formula & case & theory & remark & ΔE_sw (switching barrier) [meV per formula unit] & energy of the switched state relative to the initial state, with the dopant sites unchanged [meV per formula unit] & spontaneous polarization P_s (half the switched charge along c) [μC/cm²] \\
\hline
polar o-phase HfO2 (Pca2_1) doped with Y on 6.25% of cation sites, with 1.56% of the O sites vacant for charge compensation and a further 1.56% vacant uncompensated & stress-free boundary conditions, one quasirandom Hf30Y2O62 simulation cell, whole-cell polarization switching that swaps polar and spacer layers & GGA-PBEsol & not checked against measurements & 60.5 & 8.4 & 53.1 \\
ZrO2 (Pca2₁) doped with Ti at 6.25% of the cation sublattice & (001) layer under equibiaxial strain of 0%, one Zr30Ti2O64 special quasi-random cell, domain-wall-free switching through Pbcm with oxygen displaced across the cation layers & GGA-PBEsol & not checked against measurements & 124.8 & 0.2 & 67.9 \\